First-principles data

r2SCAN shifted to the HSE06 gap gives RhVO4 (Cmcm) a refractive index in the long-wavelength limit of 2.48, a clamped-ion dielectric permittivity ε(∞) of 6.15, a real part of the complex refractive index at 589 nm of 2.65, a static electronic birefringence of 0.173, a birefringence Δn at 589 nm of 0.192 and an absorption threshold for vertical transitions at α = 1 μm⁻¹ of 2.93 eV. r2SCAN+rVV10 shifted to the HSE06 gap gives Sr3CaS4 (Cmmm) a refractive index in the long-wavelength limit of 2.09, a clamped-ion dielectric permittivity ε(∞) of 4.38, a real part of the complex refractive index at 589 nm of 2.17, a static electronic birefringence of 0.001, a birefringence Δn at 589 nm of 0.001 and a νd of 19. r2SCAN+rVV10 shifted to the HSE06 gap gives RbKGeI4 (I4mm) a refractive index in the long-wavelength limit of 2.52, a clamped-ion dielectric permittivity ε(∞) of 6.34, a real part of the complex refractive index at 589 nm of 2.81, a static electronic birefringence of 0.561, a birefringence Δn at 589 nm of 0.782 and an absorption threshold for vertical transitions at α = 1 μm⁻¹ of 1.24 eV. r2SCAN shifted to the HSE06 gap predicts that Mg2Al3VS8 (R-3m) has a refractive index in the long-wavelength limit of 2.26, a clamped-ion dielectric permittivity ε(∞) of 5.11, a real part of the complex refractive index at 589 nm of 2.36, a static electronic birefringence of 0.079, a birefringence Δn at 589 nm of 0.114 and an absorption threshold for vertical transitions at α = 1 μm⁻¹ of 2.47 eV. r2SCAN shifted to the HSE06 gap gives Sr2MnHfS5 (Cmc2_1) a refractive index in the long-wavelength limit of 2.41, a clamped-ion dielectric permittivity ε(∞) of 5.81, a real part of the complex refractive index at 589 nm of 2.60, a static electronic birefringence of 0.125, a birefringence Δn at 589 nm of 0.199 and an absorption threshold for vertical transitions at α = 1 μm⁻¹ of 2.38 eV. r2SCAN+rVV10 shifted to the HSE06 gap predicts that CsGdSiS4 (P2_12_12_1) has a refractive index in the long-wavelength limit of 2.13, a clamped-ion dielectric permittivity ε(∞) of 4.54, a real part of the complex refractive index at 589 nm of 2.20, a static electronic birefringence of 0.061, a birefringence Δn at 589 nm of 0.075 and a νd of 22. r2SCAN+rVV10 shifted to the HSE06 gap gives Ac2TeS2 (P-3m1) a refractive index in the long-wavelength limit of 2.42, a clamped-ion dielectric permittivity ε(∞) of 5.86, a real part of the complex refractive index at 589 nm of 2.56, a static electronic birefringence of 0.022, a birefringence Δn at 589 nm of 0.029 and a νd of 14. r2SCAN shifted to the HSE06 gap predicts that CdBeSe2 (P-4m2) has a refractive index in the long-wavelength limit of 2.44, a clamped-ion dielectric permittivity ε(∞) of 5.96, a real part of the complex refractive index at 589 nm of 2.60, a static electronic birefringence of 0.081, a birefringence Δn at 589 nm of 0.070 and an absorption threshold for vertical transitions at α = 1 μm⁻¹ of 2.52 eV.